formula, case, method, remark, oxygen-17 quadrupolar coupling C_Q [MHz]
reduced-density amorphous InGaZnO₄ (ρ = 5.24 g cm⁻³), "O atom (bonded to 2 In and 1 Ga at 1.82 to 2.12 Å), defect-free, melt-quenched sample 4", r²SCAN with semicore states, such values missed their lab check; a learned potential made the glass, 5.65